DFT results

r2SCAN+rVV10 gives the etch step (*Ge)GeH3 → *GeH + GeH2(g) (GeH2 leaving; once the site has reacted with 2 H2) on Ge(110) with a monolayer of H (one on each outermost Ge atom) (periodic slab with a lateral area of 1.36 nm²) (remark: may include the relief of strain in an etched pit) a bond length d_Ge–H in the product for the bond formed in the reaction of 1.54 Å.